First-principles data

Crystal & Symmetry & Theory & Result \\
\hline
sillenite Bi12CoO20 & - & r2SCAN+U & nearest neighbours (Co–O) 1.80 Å; nearest neighbours (Bi–O) 2.08 Å \\
Sr2GdOsO6 & P21/c & DFT (r2SCAN) & distance to the next valence band of its spin 0.10 eV \\
RbAgH2Cl4 & I222, orthorhombic & r2SCAN+rVV10 shifted to the HSE06 gap & refractive index at 589 nm (along a) 1.80; refractive index at 589 nm (along b) 1.73; refractive index at 589 nm (along c) 1.66 \\
TiPd2 & I4/mmm, tetragonal & DFT (r2SCAN) & nearest neighbours (Ti–Pd) 2.67 Å \\
Ti3Zn2In & P4/mmm, tetragonal & DFT (r2SCAN) & formation energy -0.26 eV/atom \\
Tb2ZrS5 & Pnma, orthorhombic & DFT (r2SCAN) & field gradient Vzz (Zr) -4.44 ×10²¹ V/m²; field gradient's asymmetry (Zr) 0.97; quadrupole coupling size (Zr) 18.9 MHz; highest NQR line (Zr) 5.03 MHz \\
Sr6RhGa2 & P-62m, hexagonal & DFT (r2SCAN) & states at the Fermi level 0.44 per eV per atom \\
Ti2Si & Pnma, orthorhombic & DFT (r2SCAN) & volume 15.8 Å³/atom \\